Within GGA-PBE, ZrSeS in Imma (remark: doubtful: the gap is so narrow that the bands may be crossed or inverted) is found to have a theoretical E$_{g}$^dir of 0.049 eV.
Within vdW-DF-cx, AuAsSSe in R3m (3 GPa) is found to have a theoretical E$_{g}$^dir of 1.212 eV.
SnS$_{2}$ in I$\bar{4}$2d was studied in HSE, where its theoretical E$_{g}$^dir equals 2.664 eV. Experiment gives SnS2 (CdI2 type, P-3m1) a smallest direct gap of 2.88 eV (single crystal, forbidden direct transitions, optical absorption).
Within HSE06@PBE, InOF in Fddd (+6.75% shear strain between [100] and [010]) is found to have a theoretical E$_{g}$^dir of 2.900 eV.
Within r²SCAN, ordered Ge$_{0.5}$Si$_{0.5}$O$_{2}$ in Pmn2$_{1}$ is found to have a theoretical E$_{g}$^dir of 3.267 eV.
Within HSE06@PBE, ordered Hf$_{0.25}$Zr$_{0.75}$O$_{2}$ in P$\bar{4}$m2 ([110] axis strained uniaxially by -3%) is found to have a theoretical E$_{g}$^dir of 6.132 eV.
Mg$_{2}$SnSiN$_{4}$ in I$\bar{4}$ was studied in GGA-PBEsol, where its theoretical E$_{g}$^dir equals 2.415 eV.
Within r²SCAN, Pb4SnSe5 in I4/mmm (+1.6% uniaxial strain along [001]) is found to have a theoretical E$_{g}$^dir of 0.373 eV.
Within SCAN, ordered Al$_{0.25}$In$_{0.75}$N in Cm (-1.5% biaxial strain parallel to (010)) is found to have a theoretical E$_{g}$^dir of 0.833 eV.
Within HSE, KLaTi$_{2}$O$_{6}$ in I$\bar{4}$2m (using the KLaZr$_{2}$O$_{6}$ cell parameters) is found to have a theoretical E$_{g}$^dir of 2.974 eV.
Within optB88-vdW, NbReMo$_{2}$Se$_{8}$ in Imm2 is found to have a theoretical E$_{g}$^dir of 1.149 eV.
Within HSE06@PBE, beta-GaS in P6$_{3}$/mmc (-0.8% biaxial strain parallel to (0001)) is found to have a theoretical E$_{g}$^dir of 2.743 eV. Experimentally, unstrained GaS (hexagonal layered, P63/mmc) has a smallest direct gap of 3.1 eV.